Calculated properties

## oxygen vacancy containing a single hydrogen atom, low-density amorphous InGaZnO<sub>4</sub>, 5.53 g/cc, mean over sites
r2SCAN meta-GGA results
remark: a learned potential made the glass; not checked against measurements; the RPA puts such levels lower in energy; some of its traps are shallow in r2SCAN, and may ionise in a larger cell
trap depth E<sub>c</sub> − E<sub>t</sub> (+1/−1): -0.69 eV
energy separation E<sub>C</sub> − E<sub>T</sub> for the +1/-1 transition, each charge state having made any downhill hop: -0.80 eV